| Formula | Case | Method | Remark | Result |
|---|---|---|---|---|
| methylated amorphous SiO2 with 2.8 × 10¹⁴ Si-CH3/cm² and 1.4 × 10¹⁴ OH/cm² (SiOCH model) | reaction O-[C3H9Si]* + Ir(MeCp)(chd) → O-Ir(chd)* + [C3H9Si]MeCp (Ir(MeCp)(chd) = (1,3-cyclohexadiene)(methylcyclopentadienyl)iridium) at a full inhibitor layer of (dimethylamino)trimethylsilane (bound by SiMe3(NMe2) + H* → SiC3H9* + C2H7N; 0.7 per nm²), 1.45 nm² surface unit cell | optB88-vdW//r2SCAN+rVV10 | not checked against measurements; one patch of a glass that a learned potential made; the slab may have a lower form | ΔE_rxn (separated reactants → adsorbed products) 2.08 eV; reaction energy from the separated reactants to the separated products 2.36 eV |
| Cu2O(100) with 5.6 bridging OH per nm² (a model of copper's native oxide), carrying the product of Ru(C6H6)(chd) → C12H13Ru* + H* (by C-H scission, and then H2O leaves to the gas, taking the surface's OH with it) | reaction Ru(chd)(C6H5)* + H2 → Ru(C6H5)(H2)* + chd (with the co-reactant's H-H bond parted), 1.43 nm² supercell, gas pressure 10 Pa | transition-state theory on HSE06-D3(BJ)//r2SCAN+rVV10 | not checked against measurements; a higher saddle may lie on the way; a lower path may exist; an unconfirmed saddle; the precursor's own reaction is doubtful; the saddle may be that of another motion; with estimated vibrations | Arrhenius activation energy referenced to the adsorbed state at 250 °C 1.24 eV; log10(k/s⁻¹) from the adsorbed state at 250 °C 0.2; lg(k_rev/s⁻¹), T = 250 °C 5.8; log10 γ (γ = reaction probability per collision) at 250 °C -12.7 |
| bare W(110) | reaction C4H11Si* → C4H9* + H2Si* at a full inhibitor layer of butylsilane (bound by SiH3(nBu) → SiC4H11* + ½ H2; 4.7 per nm²), 1.48 nm² cell | transition-state theory on optB88-vdW//r2SCAN+rVV10 | r2SCAN+rVV10 missed its lab check on layers' densities and losses; a higher saddle may lie on the way; with estimated vibrations | Arrhenius activation energy for the forward reaction (250 °C) 2.04 eV; log10 of the forward reaction rate constant in s⁻¹, T = 250 °C -6.2; log10 of the forward turnover frequency in s⁻¹ at 250 °C, neglecting the reverse reaction -6.2 |
| Mo (110), bare | reaction [C4H9S]* + MoO2(acac)2 → acac* + [C4H9S]MoO2(acac) (MoO2(acac)2 = bis(acetylacetonato)dioxomolybdenum) at a full inhibitor layer of butanethiol (bound by BuSH → C4H9S* + ½ H2; 5.9 per nm²), less one molecule per cell,, 1.54 nm² supercell, gas pressure 10 Pa | transition-state theory on rev-vdW-DF2//r2SCAN+rVV10 | not checked against measurements; from a constrained structure, not a true saddle; the separated products may be too high; the top may be a constrained point on the way into the layer; with estimated vibrations | log10(r_net / s⁻¹) per site at 150 °C, competing reactions neglected -35.3; log10(r_net / s⁻¹) per site at 250 °C, competing reactions neglected -29.1; log10(r_net / s⁻¹) per site at 350 °C, competing reactions neglected -24.8 |